Computed values

MgZnO2 (Pmc21) with 12.5% of the Mg sites occupied by Al (2.6×10²¹ cm⁻³), ordered alloy phase, periodic dopants in the neutral charge state, undoped r2SCAN lattice vectors, spin-orbit effects omitted; r2SCAN (remark: not checked against measurements); shift of the valence band maximum on doping, referenced to the host atomic cores -0.113 eV; unfolded spectral weight of the valence band maximum 93 %; aluminum character of the valence band edge 0.2 %; doping-induced conduction band edge shift (aligned at the host cores) -0.191 eV; conduction-band-edge spectral weight after doping 98 %; atom-projected weight of Al at the conduction band edge EC 2.3 %